| Crystal | Symmetry | System | Method | Remark | Near-EF spin polarization [%] |
|---|---|---|---|---|---|
| Fe2CoNi3 | Cmmm | (100) surface, 6.9 Å film | r2SCAN+rVV10 | doubtful | -70.73 |